{"formula": "non-crystalline SiCN hydrogenated to 39 at.% H (cell formula Si₃₆N₂₂C₂₈H₅₄)", "case": "one HF molecule, static geometry at the minimum-energy site of one simulation cell, centre 2.25 Å from the closest atom of the guest-free glass, closest contact H···N = 1.53 Å", "xc": "r²SCAN+rVV10", "remark": "the glass is a bond-switching model; for the intact gas, which may also react with the glass", "atoms-in-molecules (AIM) net molecular charge [e]": -0.11, "molecular bond length [Å]": 1.018, "Δr_max of the host atoms [Å]": 0.13, "distortion energy of the glass matrix [eV]": 0.09}
{"formula": "a-SiO₂ after densification", "case": "one HCl molecule, static geometry at the minimum-energy site of one simulation cell, centre 2.73 Å from the closest atom of the guest-free glass, closest contact H···O = 1.70 Å", "xc": "r²SCAN+rVV10", "remark": "the glass is a bond-switching model; for the intact gas, which may also react with the glass", "atoms-in-molecules (AIM) net molecular charge [e]": -0.01, "molecular bond length [Å]": 1.305, "Δr_max of the host atoms [Å]": 0.20, "distortion energy of the glass matrix [eV]": 0.16}
{"formula": "amorphous SiC:H with a hydrogen content of 42 at.% (simulation cell Si₄₀C₄₄H₆₀)", "case": "one N2 molecule, static geometry at the minimum-energy site of one simulation cell, centre 2.9 Å from the closest atom of the guest-free glass, closest contact N···H = 2.61 Å", "xc": "r²SCAN+rVV10", "remark": "the glass is a bond-switching model", "atoms-in-molecules (AIM) net molecular charge [e]": -0.02, "molecular bond length [Å]": 1.113, "Δr_max of the host atoms [Å]": 0.04, "distortion energy of the glass matrix [eV]": 0.00}
{"formula": "PSG with a cation fraction P/(P + Si) of 1/9 (model Si₃₂P₄O₇₄)", "case": "one H2O molecule, diffusion-path bottleneck for a single cell, surrounding ring of 8 Si, 1 P and 9 O, nearest atom of the undisturbed glass 2.15 Å from the centre, closest gas–glass pair H–O at 1.78 Å, evaluated at the transition state", "xc": "r²SCAN+rVV10", "remark": "the glass is a bond-switching model", "atoms-in-molecules (AIM) net molecular charge [e]": 0.00, "greatest distance between bonded atoms of the molecule [Å]": 0.969, "Δr_max of the host atoms [Å]": 0.43, "distortion energy of the glass matrix [eV]": 0.37}
{"formula": "Si₄₄N₆₂H₂₆ model of a-SiN:H with 20% hydrogen content", "case": "one CO molecule, static geometry at the minimum-energy site of one simulation cell, centre 2.07 Å from the closest atom of the guest-free glass, closest contact C···H = 2.00 Å", "xc": "r²SCAN+rVV10", "remark": "the glass is a bond-switching model; for the intact gas, which may also react with the glass", "atoms-in-molecules (AIM) net molecular charge [e]": -0.08, "molecular bond length [Å]": 1.141, "Δr_max of the host atoms [Å]": 0.40, "distortion energy of the glass matrix [eV]": 0.14}
{"formula": "Si₄O₅N₂ (amorphous)", "case": "one Cl2 molecule, static geometry at the minimum-energy site of one simulation cell, centre 2.42 Å from the closest atom of the guest-free glass, closest contact Cl···O = 2.84 Å", "xc": "r²SCAN+rVV10", "remark": "a learned potential made the glass; for the intact gas, which may also react with the glass", "atoms-in-molecules (AIM) net molecular charge [e]": -0.02, "molecular bond length [Å]": 1.997, "Δr_max of the host atoms [Å]": 0.32, "distortion energy of the glass matrix [eV]": 0.20}
{"formula": "a-Si:H supercell of composition H₁₂Si₁₀₈ (hydrogen atomic fraction 10%)", "case": "one CO molecule, static geometry at the minimum-energy site of one simulation cell, centre 2.5 Å from the closest atom of the guest-free glass, closest contact O···H = 2.53 Å", "xc": "r²SCAN+rVV10", "remark": "a learned potential made the glass; for the intact gas, which may also react with the glass", "atoms-in-molecules (AIM) net molecular charge [e]": -0.07, "molecular bond length [Å]": 1.138, "Δr_max of the host atoms [Å]": 0.14, "distortion energy of the glass matrix [eV]": 0.02}
{"formula": "organosilicate glass (SiCOH) with one methyl group to three Si (modelled as Si30C10O55H30)", "case": "one HCl molecule, at one cell's bottleneck, centred 1.13 Å from the nearest atom of the undisturbed glass, closest contact H to O 1.73 Å, at the transition state", "xc": "r²SCAN+rVV10", "remark": "the glass is a bond-switching model; the top is approximate, as no saddle converged", "atoms-in-molecules (AIM) net molecular charge [e]": -0.02, "molecular bond length [Å]": 1.304, "Δr_max of the host atoms [Å]": 1.78, "distortion energy of the glass matrix [eV]": 0.61}
{"formula": "methyl-terminated OSG (SiCOH) with Me/Si ≈ 0.67 (Si₂₇C₁₈O₄₅H₅₄ cell)", "case": "one HF molecule, static geometry at the minimum-energy site of one simulation cell, centre 2.59 Å from the closest atom of the guest-free glass, closest contact H···O = 1.72 Å", "xc": "r²SCAN+rVV10", "remark": "the glass is a bond-switching model", "atoms-in-molecules (AIM) net molecular charge [e]": -0.04, "molecular bond length [Å]": 0.952, "Δr_max of the host atoms [Å]": 0.15, "distortion energy of the glass matrix [eV]": 0.05}
{"formula": "B/P co-doped amorphous silica (3 B and 2 P per 14 Si, Si₂₈B₆P₄O₇₅ supercell)", "case": "one CO molecule, transition state at the bottleneck of one simulation cell, in a ring of 5 Si, 1 B, 1 P and 7 O atoms, centered 2.03 Å from the nearest atom of the unperturbed glass, shortest contact C–O 2.41 Å", "xc": "r²SCAN+rVV10", "remark": "the glass is a bond-switching model", "atoms-in-molecules (AIM) net molecular charge [e]": -0.03, "molecular bond length [Å]": 1.143, "Δr_max of the host atoms [Å]": 0.49, "distortion energy of the glass matrix [eV]": 0.32}
{"formula": "amorphous Si₄₂C₁₀O₆₄ cell representing H-free SiOC with 9 at.% C", "case": "one CO molecule, static geometry at the minimum-energy site of one simulation cell, centre 3.07 Å from the closest atom of the guest-free glass, closest contact C···O = 2.94 Å", "xc": "r²SCAN+rVV10", "remark": "the glass is a bond-switching model; for the intact gas, which may also react with the glass", "atoms-in-molecules (AIM) net molecular charge [e]": 0.01, "molecular bond length [Å]": 1.136, "Δr_max of the host atoms [Å]": 0.04, "distortion energy of the glass matrix [eV]": 0.01}
{"formula": "non-crystalline SiCN hydrogenated to 21 at.% H (cell formula Si₄₆N₃₂C₂₆H₂₈)", "case": "one NH3 molecule, bottleneck in one amorphous cell, ringed by 9 Si, 4 C and 5 N atoms, centred 1.39 Å from the closest atom of the unperturbed matrix, shortest contact d(H–H) = 1.69 Å, at the TS", "xc": "r²SCAN+rVV10", "remark": "the glass is a bond-switching model; for the intact gas, which may also react with the glass", "atoms-in-molecules (AIM) net molecular charge [e]": -0.01, "greatest distance between bonded atoms of the molecule [Å]": 1.022, "Δr_max of the host atoms [Å]": 1.02, "distortion energy of the glass matrix [eV]": 1.08}
{"formula": "hydrogenated amorphous carbon (a-C:H) with 36% H (modelled as C96H54)", "case": "one CH4 molecule, at one cell's lowest site, centred 2.32 Å from the nearest atom of the undisturbed glass, closest contact H to H 1.84 Å, at rest", "xc": "r²SCAN+rVV10", "remark": "the glass is a bond-switching model", "atoms-in-molecules (AIM) net molecular charge [e]": -0.02, "greatest distance between bonded atoms of the molecule [Å]": 1.090, "Δr_max of the host atoms [Å]": 0.30, "distortion energy of the glass matrix [eV]": 0.13}
{"formula": "InGaZnO₄ (amorphous)", "case": "one H2O molecule, static geometry at the minimum-energy site of one simulation cell, centre 2.05 Å from the closest atom of the guest-free glass, closest contact H···O = 1.31 Å", "xc": "r²SCAN+rVV10", "remark": "a learned potential made the glass; bonds of the glass change; for the intact gas, which may also react with the glass", "atoms-in-molecules (AIM) net molecular charge [e]": -0.06, "greatest distance between bonded atoms of the molecule [Å]": 1.082, "Δr_max of the host atoms [Å]": 0.58, "distortion energy of the glass matrix [eV]": 0.79}
{"formula": "Si₂N₂O (amorphous)", "case": "one triplet O2 molecule, most stable site in a single supercell, center 2.31 Å from the nearest unperturbed host atom, shortest guest–host distance d(O–O) = 2.48 Å, static", "xc": "r²SCAN+rVV10", "remark": "a learned potential made the glass; the search can miss sites where the gas takes an electron or reacts", "atoms-in-molecules (AIM) net molecular charge [e]": -0.09, "fraction of the free-molecule spin retained on the molecule": 0.96, "molecular bond length [Å]": 1.226, "Δr_max of the host atoms [Å]": 0.19, "distortion energy of the glass matrix [eV]": 0.17}
{"formula": "amorphous SiO2 with one OH group to six Si (modelled as Si36O75H6)", "case": "one triplet O2 molecule, at one cell's lowest site, centred 3 Å from the nearest atom of the undisturbed glass, closest contact O to O 2.97 Å, at rest", "xc": "r²SCAN+rVV10", "remark": "the glass is a bond-switching model; the search can miss sites where the gas takes an electron or reacts", "atoms-in-molecules (AIM) net molecular charge [e]": -0.02, "fraction of the free-molecule spin retained on the molecule": 0.99, "molecular bond length [Å]": 1.225, "Δr_max of the host atoms [Å]": 1.02, "distortion energy of the glass matrix [eV]": 0.01}
{"formula": "amorphous SiOCN with 11% H (modelled as Si40O40N18C10H14)", "case": "one CO2 molecule, at one cell's bottleneck, in a ring of 8 Si, 2 C, 1 N and 5 O atoms, centred 1.86 Å from the nearest atom of the undisturbed glass, closest contact C to H 2.35 Å, at the transition state", "xc": "r²SCAN+rVV10", "remark": "the glass is a bond-switching model; for the intact gas, which may also react with the glass", "atoms-in-molecules (AIM) net molecular charge [e]": -0.06, "greatest distance between bonded atoms of the molecule [Å]": 1.171, "Δr_max of the host atoms [Å]": 1.23, "distortion energy of the glass matrix [eV]": 0.49}
{"formula": "Ta₂O₅ (amorphous)", "case": "one N2 molecule, static geometry at the minimum-energy site of one simulation cell, centre 2.61 Å from the closest atom of the guest-free glass, closest contact N···O = 2.59 Å", "xc": "r²SCAN+rVV10", "remark": "a learned potential made the glass", "atoms-in-molecules (AIM) net molecular charge [e]": -0.02, "molecular bond length [Å]": 1.111, "Δr_max of the host atoms [Å]": 0.27, "distortion energy of the glass matrix [eV]": 0.15}